At the PBE level, Pb2ZrTiO6 (PZT 50/50) [P4/mmm, #123] shows a cell parameter a of 4.101 Å, a c-axis length of 8.115 Å, a density of 7.903 g/cm3, an average nearest-neighbour interatomic distance of 2.163 Å, a shortest Pb–X distance (X in the first shell) of 2.804 Å and a first-shell Pb bond distance (max.) of 2.967 Å.
According to PBE, a sheet of ZrPb3S8 has a cell parameter a of 3.784 Å, a b of 13.33 Å, an average nearest-neighbour interatomic distance of 2.647 Å and a thickness excluding van der Waals radii of 3.138 Å.
According to PBE, Ta5P6 [P63/mcm] (+3% uniaxial strain along [11-20]) has a cell parameter a of 6.065 Å, a c-axis length of 11.65 Å, a density of 9.587 g/cm3, an average nearest-neighbour interatomic distance of 2.513 Å, a shortest Ta–X distance (X in the first shell) of 2.508 Å and a first-shell Ta bond distance (max.) of 2.608 Å.
At the PBEsol level, WMo2 [Fmmm, #69] (-1% axial strain in the [001] direction) shows a cell parameter a of 3.145 Å, a b of 4.458 Å, a c-axis length of 13.20 Å, a density of 13.48 g/cm3, an average nearest-neighbour interatomic distance of 2.701 Å and a shortest W–X distance (X in the first shell) of 2.708 Å.
According to r2SCAN, Li4TiCO6 [C2] (-3% biaxial strain in the (001) plane) has a cell parameter a of 9.295 Å, a b of 5.223 Å, a c-axis length of 5.763 Å, a density of 2.600 g/cm3, an average nearest-neighbour interatomic distance of 1.645 Å and a shortest O–X distance (X in the first shell) of 1.271 Å.
At the PBE level, Cd4S3Se [Amm2, #38] shows a cell parameter a of 4.242 Å, a b of 8.487 Å, a c-axis length of 12.00 Å, a density of 4.805 g/cm3, an average nearest-neighbour interatomic distance of 2.582 Å and a shortest Cd–X distance (X in the first shell) of 2.563 Å.
At the PBE level, CaCuOS [Pmmm] shows a cell parameter a of 3.695 Å, a b of 4.061 Å, a c-axis length of 4.474 Å, a density of 3.752 g/cm3, an average nearest-neighbour interatomic distance of 2.261 Å and a shortest Cu–X distance (X in the first shell) of 2.030 Å.
According to PBEsol, Cr2AlAs [P21, #4] (-1.5% isotropic strain within the (100) plane) has a cell parameter a of 4.706 Å, a b of 4.644 Å, a c-axis length of 4.679 Å, a density of 6.690 g/cm3, an average nearest-neighbour interatomic distance of 2.357 Å and a shortest Al–X distance (X in the first shell) of 2.439 Å.
At the PBE level, CrGeAs [Pbca] shows a cell parameter a of 6.538 Å, a b of 6.618 Å and a c-axis length of 9.745 Å.
At the PBEsol level, Ba2CaTi3O9 [Cmmm, #65] shows a cell parameter a of 5.566 Å, a b of 16.63 Å, a c-axis length of 3.927 Å, a density of 5.502 g/cm3, an average nearest-neighbour interatomic distance of 2.114 Å and a shortest Ti–X distance (X in the first shell) of 1.941 Å.
At the PBE level, CaCu2O2 [I41/amd, #141] shows a cell parameter a of 5.338 Å, a c-axis length of 9.504 Å, a density of 4.886 g/cm3, an average nearest-neighbour interatomic distance of 1.941 Å, a shortest Ca–X distance (X in the first shell) of 2.270 Å and a first-shell Ca bond distance (max.) of 2.270 Å.
At the PBE+D3(BJ) level, Zr2WMoS8 [P3m1, #156] (under 2 GPa pressure) shows a cell parameter a of 3.310 Å, a c-axis length of 23.52 Å, a density of 5.347 g/cm3, an average nearest-neighbour interatomic distance of 2.474 Å, a shortest Zr–X distance (X in the first shell) of 2.509 Å and a first-shell Zr bond distance (max.) of 2.518 Å.
At the PBEsol level, MgCdF4 [Cmmm] shows a cell parameter a of 6.963 Å, a b of 6.969 Å, a c-axis length of 3.241 Å, a density of 4.492 g/cm3, an average nearest-neighbour interatomic distance of 2.035 Å and a shortest Cd–X distance (X in the first shell) of 2.219 Å.
According to PBE+U, Na4MgNi3F12 [Cmmm] has a cell parameter a of 7.945 Å, a b of 15.89 Å and a c-axis length of 3.979 Å.
At the PBE level, AuAgGa2 [Fm-3m, #225] shows a cell parameter a of 6.619 Å, a density of 10.18 g/cm3, an average nearest-neighbour interatomic distance of 2.866 Å, a shortest Ag–X distance (X in the first shell) of 2.866 Å and a first-shell Ag bond distance (max.) of 2.866 Å.
At the r2SCAN level, Co4GeSi3 [R3, #146] (+1% axial strain in the [11-20] direction) shows a cell parameter a of 6.257 Å, a c-axis length of 7.692 Å, a density of 7.452 g/cm3, an average nearest-neighbour interatomic distance of 2.309 Å, a shortest Ge–X distance (X in the first shell) of 2.339 Å and a first-shell Ge bond distance (max.) of 2.781 Å.
At the PBEsol level, TlAl2CAs [P4mm] (+2% biaxial strain in the (001) plane) shows a cell parameter a of 3.921 Å, a c-axis length of 6.675 Å, a density of 5.587 g/cm3, an average nearest-neighbour interatomic distance of 2.280 Å, a shortest As–X distance (X in the first shell) of 2.515 Å and a first-shell As bond distance (max.) of 2.515 Å.
According to PBEsol, GaAlAsSb [Pmm2, #25] has a cell parameter a of 4.179 Å, a b of 4.179 Å, a c-axis length of 5.913 Å, a density of 4.718 g/cm3 and an average nearest-neighbour interatomic distance of 2.526 Å.
According to PBEsol, Pt4Ni2Ge3 [Amm2] (-0.5% uniaxial strain along [001]) has a cell parameter a of 3.276 Å, a b of 11.74 Å, a c-axis length of 6.685 Å, a density of 14.41 g/cm3, an average nearest-neighbour interatomic distance of 2.448 Å and a shortest Ge–X distance (X in the first shell) of 2.374 Å.
At the PBE level, ScIn2GaN4 [P3m1, #156] (under 10 GPa pressure) shows a cell parameter a of 3.402 Å, a c-axis length of 10.96 Å, a density of 6.051 g/cm3, an average nearest-neighbour interatomic distance of 2.033 Å, a shortest Ga–X distance (X in the first shell) of 1.918 Å and a first-shell Ga bond distance (max.) of 2.035 Å.
According to PBEsol, YAgOSe [R3m] has a cell parameter a of 3.802 Å, a c-axis length of 17.36 Å, a density of 6.687 g/cm3 and an average nearest-neighbour interatomic distance of 2.440 Å.
According to PBE+D3(BJ), WSSe [Cm, #8] (+0.8% isotropic strain within the (100) plane) has a cell parameter a of 25.56 Å, a b of 3.242 Å, a c-axis length of 5.610 Å, a density of 8.635 g/cm3, an average nearest-neighbour interatomic distance of 2.454 Å and a shortest S–X distance (X in the first shell) of 2.405 Å.
According to r2SCAN, In3Ga2Al3P8 [Cm, #8] (+1.5% isotropic strain within the (001) plane) has a cell parameter a of 26.45 Å, a b of 4.034 Å, a c-axis length of 6.838 Å, a density of 3.713 g/cm3, an average nearest-neighbour interatomic distance of 2.408 Å and a shortest Al–X distance (X in the first shell) of 2.357 Å.
At the r2SCAN level, TiNb2TaO8 [Pm, #6] (-1.6% isotropic strain within the (010) plane) shows a cell parameter a of 4.752 Å, a b of 3.003 Å, a c-axis length of 9.532 Å, a density of 6.625 g/cm3, an average nearest-neighbour interatomic distance of 1.962 Å and a shortest Ta–X distance (X in the first shell) of 1.981 Å.
At the PBEsol level, alpha-quartz silica [P3221, #154] (+1% isotropic strain within the (0001) plane) shows a cell parameter a of 5.008 Å, a c-axis length of 5.446 Å, a density of 2.530 g/cm3, an average nearest-neighbour interatomic distance of 1.621 Å, a shortest Si–X distance (X in the first shell) of 1.621 Å and a first-shell Si bond distance (max.) of 1.624 Å. As measured, unstrained SiO2 (quartz (low, below 573 C), P3121) has a = 4.913, c = 5.404 Å. As measured, unstrained SiO2 (α-quartz (low quartz), P3121) has a density of 2.65 g/cm³.
At the PBEsol level, wurtzite aluminum phosphide (-1% isotropic strain within the (0001) plane) shows a cell parameter a of 3.820 Å, a c-axis length of 6.371 Å, a density of 2.390 g/cm3, an average nearest-neighbour interatomic distance of 2.351 Å, a shortest P–X distance (X in the first shell) of 2.351 Å and a first-shell P bond distance (max.) of 2.372 Å. In the lab, unstrained AlP (cubic, F-43m) shows a density of 2.4 g/cm³ (300 K).
According to PBE, rock-salt HfC [Fm-3m] has a cell parameter a of 4.658 Å, a density of 12.52 g/cm3 and an average nearest-neighbour interatomic distance of 2.329 Å. Measurements on HfC (Fm-3m) find a = 4.641 Å and a density of 12.7 g/cm³ (face-centred cubic, theoretical density).
According to rVV10, Pb3Ge2 [R-3m, #166] has a cell parameter a of 3.486 Å, a c-axis length of 40.41 Å, a density of 8.984 g/cm3 and an average nearest-neighbour interatomic distance of 3.227 Å.
According to r²SCAN+D3(BJ), Sn5MgO6 [P4mm] (+1.5% biaxial strain in the (001) plane) has a cell parameter a of 3.877 Å, a c-axis length of 14.03 Å, a density of 5.620 g/cm3, an average nearest-neighbour interatomic distance of 2.170 Å, a shortest Sn–X distance (X in the first shell) of 2.215 Å and a first-shell Sn bond distance (max.) of 2.260 Å.
At the PBEsol level, ZrTi5N6 [C2/m, #12] (-1.2% axial strain in the [010] direction) shows a cell parameter a of 13.20 Å, a b of 2.983 Å, a c-axis length of 6.070 Å, a density of 5.919 g/cm3, an average nearest-neighbour interatomic distance of 2.083 Å and a shortest Zr–X distance (X in the first shell) of 2.187 Å.
According to r2SCAN, Zr2TaNbN4 [Pmm2, #25] has a cell parameter a of 3.065 Å, a b of 5.533 Å, a c-axis length of 5.331 Å, a density of 9.411 g/cm3, an average nearest-neighbour interatomic distance of 2.225 Å and a shortest N–X distance (X in the first shell) of 2.201 Å.
At the rev-vdW-DF2 level, Bi2FeAlO6 [Pmm2, #25] (-1% isotropic strain within the (001) plane) (remark: not the ground state) shows a cell parameter a of 3.651 Å, a b of 7.291 Å, a c-axis length of 4.762 Å, a density of 7.818 g/cm3, an average nearest-neighbour interatomic distance of 1.942 Å and a shortest Bi–X distance (X in the first shell) of 2.300 Å.